crystal & space group & system & theory & remark & result \\
\hline
interstitially incorporated Al in amorphous WN & - & initial guess: largest voids, structure relaxed, mean across sites & r2SCAN & this method missed its lab check; a learned potential made the glass; other atoms move most in some hops; some hops don't start from their lowest state; single hops understate the barrier to diffusion & min E$_m$ (single hop) 1.46 eV; formation energy of the saddle-point configuration of the lowest-barrier hop, with μ_Al = E(bulk Al) 0.67 eV \\
glassy InGaZnO$_4$ & - & mean spectrum of 8 random O atoms, melt-quench model no. 2, without defects, 1 eV smearing, energy calibration from the experimental ZnO peak position & r2SCAN with half a core hole & such values missed their lab check; a learned potential made the glass & O K-edge absorption threshold (taken at a cross-section of 0.25 Mb) 531.71 eV; normalized first moment of the O K-edge XAS spectrum over 528–548 eV 538.58 eV; energy of the 1st of 2 peaks in the oxygen K-edge X-ray absorption spectrum 533.6 eV; O K-edge XAS peak position (peak 2 of 2) 537.4 eV \\
wurtzite ZnO & P63mc & Zr on Zn's site, charge +2, no free-carrier scattering, 1e20 defects/cm³ & r2SCAN + T-matrix and Boltzmann transport & this method missed its lab check on dopants that give free carriers; the defect's scattering is probably a little low; the change in the bonds probably reaches beyond the atoms calculated & lattice thermal conductivity perpendicular to the c axis at 300 K 30.2 W/m·K; κ$_{ph}$(300 K) along c 27.3 W/m·K \\
zinc-blende aluminum phosphide & - & fluorine at an interstitial site & DD-RSH-CAM & a lower state may be missing; this method missed its lab check & q$_{max}$ (stable charge states) 1 e; lowest thermodynamically stable charge state -1 e \\
HCl adsorbed on Al-terminated θ-CuAl2(001) & - & - & r2SCAN+rVV10//rev-vdW-DF2 & the same calculation in rev-vdW-DF2 missed its lab check on binding energies; some starts fell apart, so it may be short-lived & Gibbs adsorption energy within the harmonic approximation at 200 °C and 10 Pa 0.74 eV; Gibbs adsorption energy within the harmonic approximation at 300 °C and 10 Pa 0.93 eV; Gibbs adsorption energy within the harmonic approximation at 400 °C and 10 Pa 1.13 eV \\
amorphous Si$_3$N$_4$ with 4.3×10¹⁴ cm⁻² NH$_2$ and 4.3×10¹⁴ cm⁻² NH & - & reaction CH3O3S* + H2O → MeSO3H + OH* at a full inhibitor layer of methanesulfonic acid (bound by MeSO3H + NH2* → CH3SO3* + NH3; 3.4 per nm²), 1.16 nm² supercell & HSE06-D3(BJ)//r2SCAN+rVV10 & r2SCAN+rVV10 missed its lab check on layers' densities and losses; its edge-sharing tetrahedra may be unusually reactive; one patch of a glass that a learned potential made; the slab has a lower form & activation barrier from the adsorbed state 1.73 eV; E$_{TS}$ relative to the separated reactants 1.17 eV; reaction energy before product desorption, relative to the separated reactants -0.45 eV; ΔE$_{rxn}$ (separated reactants → separated products) 0.86 eV; ΔE$_{rxn}$ (separated reactants → separated products, surface annealed) 0.69 eV; reaction energy for desorption of the gaseous product 1.31 eV \\
titanium-doped ZrO$_2$ in the polar Pca2_1 phase, Ti on 6.25% of cation sites & - & film orientation (001), +2% biaxial strain, Zr$_{30}$Ti$_2$O$_{64}$ simulation cell, one quasi-random structure & r2SCAN & not checked against measurements & mean strain-clamped static permittivity, electronic plus ionic 31.4; static relative permittivity ε$_r$ along the film normal at constant strain 34.0; average ion-clamped dielectric constant ε$_∞$ 5.08; low-frequency dielectric constant along [100], the long axis, at constant strain 22.6; ε$_{22}$(0), electronic plus ionic, at fixed strain 37.7; static dielectric constant parallel to the polarization axis c at constant strain 34.0 \\
gas-phase reaction TaH(OMe)4 → Ta(OMe)3 + MeOH & - & - & transition-state theory on r2SCAN-D4//PBE0-D3(BJ) & not checked against measurements; the saddle lies below the separated products & common logarithm of the unimolecular rate coefficient in the high-pressure limit (s⁻¹), 200 °C -12.2; common logarithm of the unimolecular rate coefficient in the high-pressure limit (s⁻¹), 300 °C -7.7; common logarithm of the unimolecular rate coefficient in the high-pressure limit (s⁻¹), 400 °C -4.5 \\
reaction W(CH$_3$)$_2$* + O* → W(CH$_2$)(CH$_3$)* + OH* on the W(110) surface & - & - & optB88-vdW//rev-vdW-DF2 & the same calculation in rev-vdW-DF2 missed its lab check & activation energy relative to the separately adsorbed reactants 1.39 eV \\
C & Fd-3m & Fe on C's site, neutral & HSE06 & from a small supercell, whose images affect the defect strongly & diagonal element of the isotropic on-site force-constant matrix of Fe 46.5 eV/Å² \\
Br⁻ + CI⁺ ion-pair channel of gas-phase CBrI under electron impact & - & - & r2SCAN-D4//ωB97X-D3(BJ) & not checked against measurements & thermodynamic energy threshold E$_{thr}$ at 0 K 8.19 eV \\
Si(111):H (1 H per top Si) after H → F exchange at 2.6 sites/nm² & - & recoil ejection of F from the surface, one trajectory with 6.659 eV imparted along the outward normal to the topmost atom, F, held to the surface by 1 F-Si bond, 1.15 nm² surface cell at 0 K & r2SCAN molecular dynamics & - & strongest attractive force pulling the fluorine atom back towards the surface 4.00 eV/Å; height gained by the fluorine atom at the force maximum 0.36 angstrom; θ$_{exit}$ (from the surface normal, as the F comes clear) 0 °; parallel kinetic energy E$_∥$ of F on clearing the surface 0.00 eV; slab kinetic energy as the F atom clears the surface 0.22 eV; greatest atomic displacement in the substrate at the instant the recoiling F escapes 0.45 angstrom \\
gas-phase dissociation Si(OMe)3 → Si(OMe)2 + OCH3 & - & - & r2SCAN-D4//ωB97X-D3(BJ) & not checked against measurements & dissociation energy at 0 K 2.88 eV \\
interstitially incorporated Y in amorphous Si$_3$N$_4$ & - & charge state 0, averaged over the lowest-energy site in each cell & r2SCAN & not checked against measurements; a learned potential made the glass; the guest binds to a flaw of the glass in some cells; an electronic state is unsure; charge or spin leaves the guest in some cells & incorporation energy with respect to bulk Y -1.21 eV; solution energy referenced to the isolated Y atom -5.32 eV \\
ZrO$_2$:La (Pca2₁, 12.5% cation-site substitution, 3.12% of O sites vacant for charge balance) & - & film orientation (001), +2% biaxial strain, Zr$_{28}$La$_4$O$_{62}$ simulation cell, one quasi-random structure & r2SCAN & not checked against measurements; the polar phase is strongly distorted & mean strain-clamped static permittivity, electronic plus ionic 36.7; static relative permittivity ε$_r$ along the film normal at constant strain 46.3; average ion-clamped dielectric constant ε$_∞$ 4.88; low-frequency dielectric constant along [100], the long axis, at constant strain 25.0; ε$_{22}$(0), electronic plus ionic, at fixed strain 38.7; static dielectric constant parallel to the polarization axis c at constant strain 46.3 \\
Zr-site vacancy in a freestanding monolayer of the 1T polytype of ZrSe$_2$ & - & - & r2SCAN+rVV10+SOC & one charge is never the lowest in HSE06 (negative U); such values missed their lab check & acceptor level (0/−1) above E$_v$ 0.68 eV; acceptor level (0/−1) below E$_c$ 0.00 eV; position of the 0/-1 defect transition level relative to E$_{vac}$ -5.15 eV; double acceptor level (−1/−2) above E$_v$ 0.40 eV; double acceptor level (−1/−2) below E$_c$ 0.28 eV; position of the -1/-2 defect transition level relative to E$_{vac}$ -5.43 eV \\
Br atom transfer from adsorbed TiBr$_4$ to the Al-terminated Al$_3$Ti(110) surface, leaving TiBr$_3$* & - & - & r2SCAN+rVV10//rev-vdW-DF2 & the same calculation in rev-vdW-DF2 missed its lab check; may include the slab's own magnetism; the program warned about an electronic state; no saddle was found on the path & forward barrier on the proposed reaction coordinate, measured from the adsorbed reactant 0.24 eV \\
the gas-phase reaction AsMe2(vinyl) → AsMe2 + vinyl & - & - & CCSD(T)//PBE0-D3(BJ) & not checked against measurements & bond dissociation enthalpy (BDE) at 298 K 308.7 kJ mol⁻¹ \\
a-HfO$_2$ slab with 6.7 surface OH per nm² & - & tetrakis(dimethylamido)titanium adsorbed, 1.19 nm² supercell & optB88-vdW//r2SCAN+rVV10 & not checked against measurements; includes a rearrangement of the surface; one patch of a glass that a learned potential made & molecular adsorption energy (negative if bound) -1.68 eV \\
[SnCl$_3$(H$_2$O)$_3$]+ (solvent: water) & - & distorted octahedral coordination, spin singlet & B3LYP-D4/C-PCM with no outer waters & - & d(Sn–Cl) 2.381 angstrom; Sn–O(water) bond distance 2.206 angstrom \\
W-site Co paired with a neighbouring Se vacancy in free-standing ML 2H-WSe$_2$ & - & - & r2SCAN+rVV10 & a lower bound, as the guest's own compounds aren't counted; not checked against measurements & uncharged-defect formation energy (W-rich, μ_Co from bulk hcp Co) 3.75 eV; uncharged-defect formation energy (Se-rich, μ_Co from bulk hcp Co) 2.94 eV \\
hydroxylated monoclinic ZrO2(-111), with 4.5 bridging OH per nm² & - & reaction O-H* + Ru(tmm)(CO)3 → O-Ru(CO)3(tmm·H)* (Ru(tmm)(CO)3 = tricarbonyl(trimethylenemethane)ruthenium) at a full inhibitor layer of acetylacetone (enol) (bound by Hacac + OH* → C5H7O2* + H2O; 3.0 per nm²), less one molecule per cell,, 1.33 nm² cell, gas at 10 Pa & transition-state theory on HSE06-D3(BJ)//r2SCAN+rVV10 & not checked against measurements; the reference layer relaxed to a lower form; with estimated vibrations & Arrhenius activation energy of the surface reaction starting from the adsorbed state at 250 °C 1.69 eV; log10[k(250 °C)/s⁻¹] for the adsorbed precursor state reacting -3.0; log10(k$_{rev}$/s⁻¹) at 250 °C 5.2; log10 of the forward turnover frequency in s⁻¹ at 250 °C, neglecting the reverse reaction -11.1 \\
Cr substitutional at the W site of freestanding single-layer 2H-WS$_2$ & - & - & dielectric-dependent range-separated hybrid r2SCAN & a charge is only barely stable; such values missed their lab check & donor level (+1/0) above E$_v$ 0.09 eV; donor level (+1/0) below E$_c$ 2.84 eV; position of the +1/0 defect transition level relative to E$_{vac}$ -6.34 eV \\
transfer of one oxygen atom from HCO* to the surface, leaving CH*, on Co/Si-terminated CoSi(100) with Si preadsorbed at an areal density of 13.7 nm⁻² & - & surface cell area 1.17 nm² & RPBE//rev-vdW-DF2 & the barrier may be far too high, as the path may not begin at the reactant's lowest pose & reverse E$_a$ relative to isolated adsorbed products 2.57 eV \\